We ran PET-MAD-S 1.6 (machine-learned potential) on the (110) surface of WGe2 [I4/mmm] (14.0 Å film) and found that its surface energy is 1.48 J/m2.

When the (11-20) facet of AuCd [R-3m, #166] (slab thickness = 9.0 Å) is calculated with optB88-vdW (remark: doubtful: it includes the strain energy of another functional's geometry), the surface energy is 0.80 J/m2.

When the (001) facet of Ti$_{2}$C [Fd-3m, #227] (slab thickness = 8.6 Å) is calculated with DFT-PBEsol (remark: doubtful: it includes the strain energy of another functional's geometry), the surface energy is 2.14 J/m2.

We ran PBE+D3(BJ) on the (110) surface of rock-salt BaS [Fm-3m] (6.7 Å film) (remark: doubtful: it includes the strain energy of another functional's geometry) and found that its surface energy is 0.89 J/m2.

We ran PBEsol+D3 on the (11-20) facet of GaAlNP [P3m1, #156] (slab thickness = 7.0 Å) (remark: doubtful: it includes the strain energy of another functional's geometry) and found that its surface energy is 0.74 J/m2.

When the (11-20) facet of HfNbN$_{2}$ [P-3m1, #164] (slab thickness = 7.5 Å) is calculated with DFT-PBE (remark: doubtful: it includes the strain energy of another functional's geometry), the surface energy is 2.59 J/m2.

We ran PET-MAD-S 1.6 (machine-learned potential) on the (010) facet of MoP$_{2}$ [Cmc2$_{1}$, #36] (slab thickness = 22.5 Å) and found that its surface energy is 1.36 J/m2.

We ran PET-OMat-S (machine-learned potential) on the (11-20) surface of Ga4AlP5 [R3m] (3.8 Å film) and found that its surface energy is 0.61 J/m2.

When the (100) facet of Te$_{2}$Se [C2, #5] (slab thickness = 18.0 Å) is calculated with DFT-r2SCAN (remark: doubtful: it includes the strain energy of another functional's geometry), the surface energy is 0.07 J/m2.

We ran DFT-PBEsol on the (010) facet of ordered Sc$_{0.5}$Al$_{0.5}$N [Cm, #8] (slab thickness = 10.1 Å) (remark: doubtful: it includes the strain energy of another functional's geometry) and found that its surface energy is 1.87 J/m2.

We ran DFT-PBE on the (11-20) facet of BiInAsSb [R3m, #160] (slab thickness = 4.1 Å) and found that its surface energy is 0.16 J/m2.

We ran rSCAN on the (11-20) facet of Ga$_{3}$P$_{2}$Sb [P3m1, #156] (slab thickness = 7.9 Å) (remark: doubtful: it includes the strain energy of another functional's geometry) and found that its surface energy is 0.59 J/m2.

When the (010) facet of LiMg$_{2}$Sn [Cm, #8] (slab thickness = 9.7 Å) is calculated with DFT (LDA), the surface energy is 0.67 J/m2.

We ran PET-OMAD-S (machine-learned potential) on the (11-20) facet of TiAl$_{4}$ [R-3m, #166] (slab thickness = 8.8 Å) and found that its surface energy is 1.38 J/m2.

We ran PBEsol+D3(BJ) on the (001) facet of Cu$_{2}$S [P4$_{3}$2$_{1}$2, #96] (slab thickness = 13.0 Å) (remark: doubtful: it includes the strain energy of another functional's geometry) and found that its surface energy is 1.14 J/m2.

When the (001) facet of PtSn$_{4}$ [Ccce, #68] (slab thickness = 6.4 Å) is calculated with PET-OMAD-S (machine-learned potential), the surface energy is 0.76 J/m2.

We ran DFT-PBEsol on the (001) facet of anticotunnite Na$_{2}$S (slab thickness = 8.3 Å) and found that its surface energy is 0.39 J/m2.

When the (001) facet of Ni$_{3}$Al$_{4}$ [C2/m, #12] (slab thickness = 4.6 Å) is calculated with DFT-PBEsol (remark: doubtful: it includes the strain energy of another functional's geometry), the surface energy is 1.62 J/m2.

When the (100) facet of MgTe$_{3}$ [P-42$_{1}$m, #113] (slab thickness = 7.8 Å) is calculated with DFT-PBEsol (remark: doubtful: the cells may differ in a second way, such as a distortion that only some of them made, so their differences needn't come from the stated change), the surface energy is -0.02 J/m2.

We ran DFT-r2SCAN on the (100) surface of LaNi2SnSi [I4mm] (6.4 Å film) and found that its surface energy is 1.33 J/m2.

When the (11-20) facet of ordered In$_{0.5}$Ga$_{0.5}$P$_{0.5}$Sb$_{0.5}$ [R3m, #160] (slab thickness = 6.4 Å) is calculated with PET-OMat-S (machine-learned potential), the surface energy is 0.51 J/m2.

We ran DFT-PBE on the (10-10) surface of HfZr2CN2 [P-3m1] (11.2 Å film) (remark: doubtful: it includes the strain energy of another functional's geometry) and found that its surface energy is 2.68 J/m2.

When the (001) facet of TiO$_{2}$ [Pnma, #62] (slab thickness = 18.0 Å) is calculated with DFT-PBEsol, the surface energy is 0.79 J/m2. Experiment gives TiO2 (rutile, P42/mnm) a mean surface energy of 2.2 J/m² (surface enthalpy).

When the (100) facet of Pb$_{2}$SnSe$_{3}$ [I4/mmm, #139] (slab thickness = 6.4 Å) is calculated with DFT (LDA) (remark: doubtful: it includes the strain energy of another functional's geometry), the surface energy is 0.63 J/m2.